{"formula": "baddeleyite-type HfO2", "case": "Si(Hf)-Nb(Hf) complex, in its lowest form at each charge", "xc": "DD-r2SCAN", "remark": "not checked against measurements", "transition level above valence band (+1/0) [eV]": 4.47, "pressure coefficient of the transition level's height above the valence band (+1/0) [meV/GPa]": 31, "pressure coefficient of the transition level's depth below the conduction band (+1/0) [meV/GPa]": -24}
{"formula": "CH3CH2CH2C adsorbed on Ir(100)", "xc": "optB88-vdW//rev-vdW-DF2", "remark": "the same calculation in rev-vdW-DF2 missed its lab check", "formation energy (against CH4(g) and H2(g)) [eV]": 1.76}
{"formula": "reaction SiN(CH3)2* → N(CH3)2* + Si* on Mo/Si-terminated tetragonal MoSi2(110)", "xc": "harmonic transition-state theory on optB88-vdW//rev-vdW-DF2", "remark": "the same calculation in rev-vdW-DF2 missed its lab check on barriers", "log10 of the forward rate constant in s⁻¹ (200 °C)": 7.4, "log10 of the forward rate constant in s⁻¹ (300 °C)": 8.4, "log10 of the forward rate constant in s⁻¹ (400 °C)": 9.1, "log10 of the backward rate constant in s⁻¹ (300 °C, per site at unit coverages)": 6.7}
{"formula": "Si", "sg": "Fd-3m", "case": "Ta on Si's site at the 90° Shockley partial, Burgers vector 1/6⟨112⟩, line along ⟨110⟩, glide plane (111), core structure: glide set, with the double-period reconstruction, one defect per 15.4 Å of line", "xc": "HSE06 on r2SCAN geometries", "remark": "the same calculation in r2SCAN missed its lab check", "binding energy to the dislocation (positive if they attract, Fermi level 0.09 eV above the valence band) [eV]": 1.37, "binding energy to the dislocation (positive if they attract, Fermi level 0.97 eV above the valence band) [eV]": 1.42}
{"formula": "uncovered (110) face of molybdenum", "case": "band of the O-C stretch of CH bonded to two C and O (mixed with the C-C stretch of CH3 bonded to C; one mode per cell) at the reacting site after the step AlMe2(OiPr) → AlMe(OiPr)* + Me*, 1.1 nm² cell", "xc": "rev-vdW-DF2", "remark": "such values missed their lab check in r2SCAN+rVV10; the product may have lower forms", "harmonic wavenumber [cm-1]": 792}
{"formula": "amorphous ternary oxide containing indium and zinc in a mole ratio of 2 to 1", "case": "O atom (neighbours Zn at 2.05 Å (which has 5 O), In at 2.13 Å (6 O), In at 2.15 Å (6 O), In at 2.17 Å (6 O)), defect-free, quenched sample 3, 1 eV broadening, energy scale calibrated to ZnO's measured peak", "xc": "LAK with a full core hole on r2SCAN geometries", "remark": "not checked against measurements; a learned potential made the glass", "peak cross-section of the O K-edge absorption (1st of 2 peaks) [Mb]": 0.84, "peak cross-section of the O K-edge absorption (2nd of 2 peaks) [Mb]": 0.79}
{"formula": "Hf2Si2O5N2 glass", "case": "reaction Si-O + HCl → Si-Cl + H-O of one molecule with one Si-O bond, at one 1.62 Å bond picked as typical, with the attacked Si bonded to 4 O, and the leaving O to 1 Si and 2 Hf at angles of 125° and 126° to the bond", "xc": "PBE0-D3(BJ) on r2SCAN+rVV10 geometries", "remark": "the same calculation in r2SCAN+rVV10 missed its lab check on reaction energies; a learned potential made the glass; other bonds change too; the search is unsure in glasses with a metal; the molecule falls apart with no barrier; the attacked bond doesn't fully break", "reaction energy (from the free gas and the empty glass, negative if favourable) [eV]": 2.39}
{"formula": "zinc-blende GeSi", "sg": "F-43m", "case": "Sr on Si's site, ordered model, neutral, Sr relaxed off the site, like an interstitial beside a vacancy", "xc": "r²SCAN", "remark": "rough, as its electronic state depends on the k-points", "distance from Sr to Ge (the 2 nearest Ge among the neighbors of Sr and of its starting site) [Å]": 2.85, "distance from Sr to Ge (the 3rd to 4th nearest Ge among the neighbors of Sr and of its starting site) [Å]": 2.99}
{"formula": "GaN(0001) after 5.7 HCl per nm² adsorb on a surface having three Ga–OH and one Ga–H2O per four top-layer Ga atoms", "case": "reaction HCl(g) → HCl(surface, split or whole), 1.05 nm² cell", "xc": "r2SCAN+rVV10", "remark": "not checked against measurements; a rebuilt layer, which a real surface needn't reach; the polar slab has an unscreened field; the starting surface has a lower form", "mean reaction energy (from 3.8 per nm² up to this coverage) [eV]": -1.06}
{"formula": "quartz (SiO2)", "sg": "P3221, no. 154", "case": "Zr(Si)-C(Si) complex, charge +1, spin 1/2, about C1 symmetry, nucleus: Zr with 4 O at 1.90 to 2.07 Å, part of the defect, 2.98 Å from the atom with the most spin", "xc": "PBEsol on HSE06 geometries", "remark": "the isotropic part lacks core polarization", "axial ⁹¹Zr hyperfine coupling b (A∥ = a + 2b) [MHz]": -0.06}
{"formula": "non-crystalline In–Ga–Zn oxide with [In]:[Ga]:[Zn] = 1:1:2", "case": "Zn atom (bonded to 4 O at 1.83 to 2.34 Å), defect-free, quenched sample 7", "xc": "LAK on r2SCAN geometries", "remark": "such values missed their lab check; a learned potential made the glass", "quadrupole coupling C_Q of ⁶⁷Zn [MHz]": 42.4}
{"formula": "product complex of the gas-phase reaction Al(CH3CH(CH3)O)(CH3)2 + Si(OH)3(Si(OH)3) → Al(CH3CH(CH3)O)(Si(OH)3)(CH3) + Si(OH)3(CH3)", "case": "singlet; second reactant: a molecular model of an oxygen vacancy, which is an Si-Si bond; surface modeled: silica", "xc": "ωB97X-D3(BJ)", "Si-C distance (bond that the reaction forms) [Å]": 1.84, "Si-C Mayer bond order (bond that the reaction forms)": 1.22}
{"formula": "diamond (C)", "case": "H(i)-V(C) complex, net spin 0 μB at charge +1 and 1 μB at charge 0", "xc": "r²SCAN", "remark": "may be a broken-symmetry spin state; such values missed their lab check", "emission width at 0 K (electron capture at charge +1) [eV]": 0.25}
{"formula": "H-covered Ge(111) with one adatom bound to each topmost Ge", "case": "etch step (*Ge)3GeH + Br(g) → (*Ge)3Ge• + HBr(g) (Br• taking H), 1.25 nm² cell", "xc": "r2SCAN+rVV10", "remark": "not checked against measurements; without the halogen atom's spin-orbit coupling", "reaction energy (from the separated reactants to the separated products) [eV]": -0.84, "reaction energy (from the separated reactants to the adsorbed products, before desorption) [eV]": -1.10}
{"formula": "3C-SiC", "case": "P(i), charge +1, no free-carrier scattering, 1e20 defects/cm³", "xc": "HSE06 (partly with r2SCAN force constants) + T-matrix and Boltzmann transport", "remark": "the same calculation in r2SCAN missed its lab check on dopants that give free carriers; the defect's scattering is probably a little low; may not be converged in the phonon mesh; from a small supercell, whose images affect the defect strongly", "reduction of the lattice thermal conductivity at 300 K [%]": 65, "added thermal resistivity at 300 K [m K/kW]": 3.4}
{"formula": "layered hexagonal (held flat) AlN with Ca on 16.7% of the cation sites and Si on 16.7% of the cation sites", "case": "clamped to the wurtzite phase's (0001) plane at 0% biaxial strain, one quasi-random Al32Ca8Si8N48 cell", "xc": "r2SCAN+rVV10", "mean Bader charge of Al [e]": 2.51, "mean Bader charge of Ca [e]": 1.39, "mean Bader charge of Si [e]": 3.11, "mean Bader charge of N [e]": -2.42}
{"formula": "reaction SiH2Cl2* → SiHCl2* + H* on Si-terminated CoSi2(111) precovered with 2.7 Me-amd per nm²", "case": "1.49 nm² cell, Me-amd: N,N'-dimethylacetamidinate", "xc": "harmonic transition-state theory on RPBE//rev-vdW-DF2", "remark": "the layer has a lower arrangement that the search missed; any barrier to entering the layer is left out", "log10 of the reaction probability per collision from the gas (300 °C, if the layer doesn't block it)": -10.8}
{"formula": "V_O with added H near the a-La2O3/a-SiO2 interface", "case": "0.3 Å into the amorphous SiO2 from interface 1", "xc": "HISS", "remark": "one site in one model; shallow levels aren't counted; the passivant doesn't stay bonded at the defect; includes a wider rearrangement of the stack; its depth differs with its charge", "stable charge with the Fermi level at the VBM of amorphous La2O3 [e]": 3, "stable charge with the Fermi level at the CBM of amorphous La2O3 [e]": -1}
{"formula": "hydroxylated monoclinic ZrO2(-111) surface (4.5 bridging OH/nm²)", "case": "Zr atom (in C7H10NZr; bonded to N and 6 C, and to 2 O of the surface) of the adsorbed product of the step O-Zr(C5H5)(NMe2)2* → O-Zr(C5H5)(NMeCH2)* + HNMe2 (earlier: ZrCp(NMe2)3 binds at O-H and loses NMe2 as HNMe2), coverage 0.75 per nm²", "xc": "PBEsol ΔSCF on r2SCAN+rVV10 geometries", "remark": "its lab check passed, but had no case like this; the product may have lower forms; less sure for a transition metal in a compound", "core-level Zr 3d5/2 binding-energy shift (relative to the substrate's own line) [eV]": -1.07}
{"formula": "the reaction RhF6* + H* → RhF5* + HF* on Si-terminated MnP-type RhSi(011) (axes b < a < c) precovered with 12.6 H per nm²", "case": "1.58 nm² cell", "xc": "r2SCAN+rVV10//rev-vdW-DF2", "remark": "the same calculation in rev-vdW-DF2 missed its lab check on clean surfaces' barriers; it may split as it lands; the layer rearranges into a higher form than its reference, and a lower one may exist; only an estimate, as no saddle converged", "activation barrier from the separately adsorbed reactants [eV]": 1.47}
{"formula": "reaction Rh(EtCp)(CO)2* → Rh(cyclo[C(CHCH3)CHCHCHCH])(CO)2* + H* on Rh(111) precovered with 10.2 H per nm²", "case": "1.57 nm² cell", "xc": "optB88-vdW//rev-vdW-DF2", "remark": "the same calculation in rev-vdW-DF2 missed its lab check on clean surfaces' barriers", "activation barrier from the adsorbed reactant [eV]": 0.64, "energy of the transition state relative to the gas-phase reactant [eV]": -2.50, "energy of the transition state less that on the clean surface, both relative to the gas [eV]": 0.30}
{"formula": "cleavage of the Si-N bond in Si(NH2)2(OH)-NH2 (Si3N4 cluster model) by aqueous HF in the presence of HCl", "case": "3 further explicit waters, etchant at 1 mol/L, its parts already together, associative path", "xc": "ωB97M-V/C-PCM//B3LYP-D4", "remark": "this method missed its lab check", "Gibbs energy of the reactant complex relative to the separated reactants (25 °C) [kJ/mol]": -39.8, "Gibbs energy of the first transition state relative to the separated reactants (Si-O forms, 25 °C) [kJ/mol]": -34.5, "Gibbs energy of the first intermediate relative to the separated reactants (adduct, 25 °C) [kJ/mol]": -67.6, "Gibbs energy of the second transition state relative to the separated reactants (2 H transfers, 25 °C) [kJ/mol]": -47.2, "Gibbs energy of the second intermediate relative to the separated reactants (adduct, 25 °C) [kJ/mol]": -103.4, "Gibbs energy of the third transition state relative to the separated reactants (2 H transfers, 25 °C) [kJ/mol]": -81.9}
{"formula": "CeO2", "sg": "Fm-3m, no. 225", "case": "fluorite-type structure, in shear on (001) along [100], other stresses relaxed", "xc": "r²SCAN", "strain energy (at 1.4% shear strain) [meV/atom]": 0.4, "strain energy (at 3.5% shear strain) [meV/atom]": 2.8, "strain energy (at 7% shear strain) [meV/atom]": 11.2, "strain energy (at 10.5% shear strain) [meV/atom]": 25.3, "strain energy (at 14% shear strain) [meV/atom]": 44.9, "strain energy (at 17.5% shear strain) [meV/atom]": 69.8}
{"formula": "zinc blende ZnS", "case": "Cu(Zn), net spin 1 μB at charge 0 and 0 μB at charge -1", "xc": "DD-r2SCAN", "remark": "the carrier changes its orbital on the way; from an extrapolated curve; such barriers missed their lab check, and real ones can be far lower", "classical capture barrier from the configuration-coordinate curves (hole capture at charge -1) [eV]": 1.18}